Computed values

ThCdNAs (space group R3̄m, rhombohedral), sulfur replacing nitrogen, 1 in every 8 substituted by DFT (PBEsol) -> total spin moment per cell 0.926 Bohr magnetons, maximum site-projected spin moment 0.051 Bohr magnetons